Task: estimate the MS-PBEl result for P substituting for C (site 2 of 4) in Hf5Ti2C7 (P-1) (1 in 14).
Answer: electronic DOS in a window of about ±0.4 eV centered on the Fermi energy 0.154 states/eV per atom

Q: What does r2SCAN give for rhombohedral In5N3P2 (R3m, No. 160)?
A: The ΔEf is -0.03 eV/atom.

Task: estimate the r2SCAN+rVV10 result for the Zn_{Cu} defect (next to 8 Al and 4 Cu) in tetragonal AgAl4Cu2 (I4mm, No. 107) (substitution level 1/10).
Answer: substitution energy 0.39 eV

Task: estimate the r2SCAN result for the (0001) surface of Fe3Si (P63/mmc) (4.1 Å film) (remark: doubtful).
Answer: orbital magnetic moment μL of the most magnetic species 0.055 μB

Q: What does HSE06 give for Ru substituting for Fe in K3NaFe2O8 (P-3m1) (1 in 6)?
A: The theoretical electronic gap between occupied and empty levels is 2.062 eV, the net spin magnetization integrated over the cell is 12 μB and the maximum spin magnetic moment on a single atom is 1.484 μB.

Q: What does r2SCAN give for tetragonal Ag2Se4W (I-42m, No. 121) (remark: doubtful: it includes the strain energy of another functional's geometry)?
A: The ΔEf is -0.28 eV/atom.

Q: What does MACE-MPA-0 (machine-learned potential) give for tetragonal AuNbZr2 (P4/mmm, No. 123)?
A: The volume per atom is 20.3 Å³ per atom.

Q: What does OFR2 give for trigonal CSe2TaV (P3m1, No. 156) (remark: doubtful: it includes the strain energy of another functional's geometry)?
A: The ΔEf is -0.81 eV/atom.

Task: estimate the HSE06 result for the (11-20) rhombohedral B2PSb surface (R3m, No. 160) (film thickness 10.4 Å).
Answer: ionization potential 5.05 eV

Task: estimate the r2SCAN result for neutral vanadium on the Si site (site 6 of 6) in rhombohedral Co3NiSi6V2 (R3m, No. 160) (simulation box of 36 atoms).
Answer: electronic DOS in a window of about ±0.4 eV centered on the Fermi energy 0.491 states/eV per atom

Task: estimate the PBEsol result for the Pt_{Ge}^{0} defect (4-fold site) in tetragonal Ca2Cu4Ge3Pt (P-4m2, No. 115) (30 atoms per supercell, pure elements as reference).
Answer: formation energy -0.14 eV

Q: What does HISS give for TaVSn2Se8 (P-1)?
A: The total magnetic moment per atom is 0.17 Bohr magnetons per atom.

Q: What does mBEEF give for the (110) monoclinic Pb3SeSn3Te5 surface (P2/m, No. 10) (film thickness 3.9 Å) (remark: doubtful: it includes the strain energy of another functional's geometry)?
A: The γ_surf is 0.40 J/m².

Q: What does LAK give for a two-dimensional structure of monoclinic Br2ClCr (C2/m, No. 12) (thickness 1 layer) (remark: doubtful: it includes the strain energy of another functional's geometry)?
A: The ΔEf is -1.34 eV/atom.

Task: estimate the MS1 result for the Fe_{Sn}^{0} defect in cubic FeMnSnTa (F-43m, No. 216) (32 atoms per supercell, pure elements as reference) (remark: doubtful: it includes the strain energy of another functional's geometry).
Answer: formation energy 5.11 eV

Q: What does vdW-DF2 give for the (0001) rhombohedral Au4Zn surface (R-3m, No. 166) (film thickness 11.4 Å) (remark: doubtful: it includes the strain energy of another functional's geometry)?
A: The γ_surf is 0.28 J/m².

Task: estimate the vdW-DF-cx result for the Bi_{Zr} defect in orthorhombic PdSiZr (Pnma, No. 62) (substitution level 1/8) (remark: doubtful: it includes the strain energy of another functional's geometry).
Answer: substitution energy 3.90 eV

Task: estimate the r2SCAN result for the (001) surface of SrPdIn (Pnma) (8.5 Å film).
Answer: mean NN distance 2.882 Å, distance between the top and bottom atomic planes of the slab 7.554 Å and smallest interatomic separation 2.696 Å

Q: What does r2SCAN give for a neutral Ga-on-Sb antisite in Ga5As4Sb (I-4) (40-atom cell)?
A: The mean outward NN displacement Δr around the defect is -0.157 Å and the greatest distance moved by any host atom is 0.158 Å.

Task: estimate the DD-r2SCANH result for the Cd_{Mo} defect (4-fold site) in beta′-MoO3 (P21/c, No. 14) (substitution level 1/8).
Answer: theoretical electronic gap between occupied and empty levels 1.298 eV, net spin magnetization integrated over the cell 4 μB and maximum spin magnetic moment on a single atom 1.188 μB

Task: estimate the PBEsol result for the (110) surface of Rh8In (I4/mmm) (11.5 Å film).
Answer: E_vac − EF 5.12 eV

Q: What does OFR2 give for the v_{Hf}^{0} defect (next to 3 C and 3 N) in trigonal CHfNZr (P3m1, No. 156) (32 atoms per supercell, pure elements as reference) (remark: doubtful: it includes the strain energy of another functional's geometry)?
A: The formation energy is 6.79 eV.

Task: estimate the PBEsol result for monoclinic Cu6Ni5Rh (P2/m, No. 10).
Answer: lowest zone-center optical phonon frequency (negative if imaginary) 98.49 cm⁻¹

Task: estimate the PBEsol result for the (110) monoclinic AsHSr surface (P21/m, No. 11) (film thickness 15.8 Å).
Answer: γ_surf 0.37 J/m²